DFT results

Within r2SCAN+rVV10, a polar Pca2_1 HfO2(111) slab between the (0001) faces of two ruthenium electrodes shorted together (6 cation planes thick, hcp Ru strained to fit the film, abrupt single-domain model, polarization counted from cubic fluorite, with 1/2 H added for each outermost cation at its top interface, polarized away from the top interface) (remark: not checked against measurements) is found to have an out-of-plane zero-field polarization of the structure in the film's middle (counted from cubic fluorite) of 33.0 μC/cm², an electric displacement field in the film's middle of 33.3 μC/cm², an out-of-plane strain in the film's middle (relative to the bulk at the same in-plane lattice) of 0.1 % and a mean out-of-plane polar cation-anion offset in the bulk of 0.17 Å.

a shorted capacitor of polar (Pca21) Hf0.5Zr0.5O2 (001) between Mo(110) electrodes (8 cation planes thick, ordered alloy, bcc Mo strained to fit the film, abrupt single-domain model, polarization counted from cubic fluorite, with Hf in place of all the outermost cations at its top interface, polarized toward the top interface) was studied in r2SCAN+rVV10 (remark: not checked against measurements), where its out-of-plane zero-field polarization of the structure in the film's middle (counted from cubic fluorite) equals 54.1 μC/cm², its electric displacement field in the film's middle equals 53.9 μC/cm², its out-of-plane strain in the film's middle (relative to the bulk at the same in-plane lattice) equals 0.0 % and its mean out-of-plane polar cation-anion offset in the bulk equals 0.29 Å.